{"formula": "MoSSe", "case": "sheet, two layers, turned 180°, S over Se", "xc": "rev-vdW-DF2", "binding energy per unit area between the two layers [J/m^2]": 0.239}
{"formula": "GeBi2Te4", "case": "atomically thin sheet, bilayer, parallel stacking, Te over Te", "xc": "LDA", "binding energy per unit area between the two layers [J/m^2]": 0.111}
{"formula": "Ga2SeS", "case": "sheet, two layers, parallel, S over Se", "xc": "MACE-MPA-0+D3(BJ) (machine-learned potential)", "binding energy per unit area between the two layers [J/m^2]": 0.188}
{"formula": "SnZnTe2", "case": "sheet, two layers, turned 180°, Te over Te", "xc": "PBE+D3(BJ)", "binding energy per unit area between the two layers [J/m^2]": 0.205}
{"formula": "ordered In0.5Ga0.5S0.5Se0.5", "case": "atomically thin sheet, bilayer, 180° twist, Se above a hollow site", "xc": "PBE+D3(BJ)", "binding energy per unit area between the two layers [J/m^2]": 0.296}
{"formula": "PbI2", "case": "sheet, two layers, turned 180°, I over a deeper I", "xc": "LDA", "binding energy per unit area between the two layers [J/m^2]": 0.134}
{"formula": "BiSbSe3", "case": "atomically thin sheet, 2L, θ = 180°, Se atop Bi", "xc": "PBE+D3(BJ)", "binding energy per unit area between the two layers [J/m^2]": 0.381}
{"formula": "GaSe", "case": "sheet, two layers, parallel, Se over Se", "xc": "PBE+D3(BJ)", "binding energy per unit area between the two layers [J/m^2]": 0.198}
{"formula": "InSe", "case": "atomically thin sheet, two monolayers stacked with a 180° twist, selenium above selenium", "xc": "PBE+D3(BJ)", "binding energy per unit area between the two layers [J/m^2]": 0.189}
{"formula": "InS", "case": "atomically thin sheet, 2L, θ = 180°, S atop In", "xc": "MACE-MPA-0+D3(BJ) (machine-learned potential)", "binding energy per unit area between the two layers [J/m^2]": 0.333}
{"formula": "Cd2AsBr", "case": "atomically thin sheet, two monolayers in the same orientation, cadmium above bromine", "xc": "PBE+D3(BJ)", "binding energy per unit area between the two layers [J/m^2]": 0.267}